DFT results

3C-SiC [F-43m], (110) surface, 6.2 Å film, hydrogen-capped / MS2 / electron affinity 2.57 eV
Na2CoGaO4 [C2/m], (010) surface, 5.9 Å film / vdW-DF-cx / electron affinity 3.25 eV